Compound & Symmetry & Functional & Result \\
\hline
monoclinic La(SH)$_{2}$Br & P2$_{1}$/m & r2SCAN+SOC & VB spin splitting 0.00 meV; valence-band linear Rashba/Dresselhaus spin-splitting coefficient 0.00 eV Å; spin splitting Δ$_{CB}$ 0.00 meV; conduction-band spin-splitting coefficient α 0.00 eV Å \\
K5ThF9 & Cmc2_1 & r2SCAN+SOC & VB spin splitting 6 meV; spin splitting Δ$_{CB}$ 0.00 meV \\
monoclinic Tl$_{5}$Ag$_{3}$(P$_{2}$S$_{6}$)$_{2}$ & C2/c & r2SCAN+SOC & VB spin splitting 0.00 meV; valence-band linear Rashba/Dresselhaus spin-splitting coefficient 0.00 eV Å; spin splitting Δ$_{CB}$ 0.00 meV; conduction-band spin-splitting coefficient α 0.00 eV Å \\
LaP5 & P21/m & r2SCAN+SOC & VB spin splitting 0.00 meV; valence-band linear Rashba/Dresselhaus spin-splitting coefficient 0.00 eV Å; spin splitting Δ$_{CB}$ 0.00 meV; conduction-band spin-splitting coefficient α 0.00 eV Å \\
PbZnP2O7 & P21/c & r2SCAN+SOC & VB spin splitting 0.00 meV; valence-band linear Rashba/Dresselhaus spin-splitting coefficient 0.00 eV Å; spin splitting Δ$_{CB}$ 0.00 meV; conduction-band spin-splitting coefficient α 0.00 eV Å \\
RbMg4As2P & P4/mmm & r2SCAN+SOC & VB spin splitting 0.00 meV; valence-band linear Rashba/Dresselhaus spin-splitting coefficient 0.00 eV Å; spin splitting Δ$_{CB}$ 0.00 meV; conduction-band spin-splitting coefficient α 0.00 eV Å \\
tetragonal La$_{2}$MgO$_{2}$Se$_{2}$ & P$\bar{4}$m2 & r2SCAN+SOC & VB spin splitting 1 meV; valence-band linear Rashba/Dresselhaus spin-splitting coefficient 0.08 eV Å; spin splitting Δ$_{CB}$ 0.00 meV \\
rhombohedral NaAgPb$_{2}$Br$_{6}$ & R3 & r2SCAN+SOC & VB spin splitting 56 meV; spin splitting Δ$_{CB}$ 210 meV; conduction-band spin-splitting coefficient α 1.0 eV Å \\
triclinic Ca(OH)Cl·4H$_{2}$O & P$\bar{1}$ & r2SCAN+SOC & VB spin splitting 0.00 meV; valence-band linear Rashba/Dresselhaus spin-splitting coefficient 0.00 eV Å; spin splitting Δ$_{CB}$ 0.00 meV; conduction-band spin-splitting coefficient α 0.00 eV Å \\
C5H5AgN2O4 & C2/c & r2SCAN+SOC & VB spin splitting 0.00 meV; valence-band linear Rashba/Dresselhaus spin-splitting coefficient 0.00 eV Å; spin splitting Δ$_{CB}$ 0.00 meV; conduction-band spin-splitting coefficient α 0.00 eV Å \\
PbGe2Br6 & C2/m & r2SCAN+SOC & VB spin splitting 0.00 meV; valence-band linear Rashba/Dresselhaus spin-splitting coefficient 0.00 eV Å; spin splitting Δ$_{CB}$ 0.00 meV; conduction-band spin-splitting coefficient α 0.00 eV Å \\
CsCeReN4 & P2_1/m & r2SCAN+SOC & VB spin splitting 0.00 meV; valence-band linear Rashba/Dresselhaus spin-splitting coefficient 0.00 eV Å; spin splitting Δ$_{CB}$ 0.00 meV; conduction-band spin-splitting coefficient α 0.00 eV Å \\
trigonal LaAg(SO$_{4}$)$_{2}$ & P$\bar{3}$m1 & r2SCAN+SOC & VB spin splitting 0.00 meV; valence-band linear Rashba/Dresselhaus spin-splitting coefficient 0.00 eV Å; spin splitting Δ$_{CB}$ 0.00 meV; conduction-band spin-splitting coefficient α 0.00 eV Å \\
Na2SrCeBr8 & P2/m & r2SCAN+SOC & VB spin splitting 0.00 meV; valence-band linear Rashba/Dresselhaus spin-splitting coefficient 0.00 eV Å; spin splitting Δ$_{CB}$ 0.00 meV; conduction-band spin-splitting coefficient α 0.00 eV Å \\
KScS2 & R-3m & r2SCAN+SOC & VB spin splitting 0.00 meV; valence-band linear Rashba/Dresselhaus spin-splitting coefficient 0.00 eV Å; spin splitting Δ$_{CB}$ 0.00 meV; conduction-band spin-splitting coefficient α 0.00 eV Å \\
triclinic BaV$_{2}$O$_{2}$F$_{8}$ & P$\bar{1}$ & r2SCAN+SOC & VB spin splitting 0.00 meV; valence-band linear Rashba/Dresselhaus spin-splitting coefficient 0.00 eV Å; spin splitting Δ$_{CB}$ 0.00 meV; conduction-band spin-splitting coefficient α 0.00 eV Å \\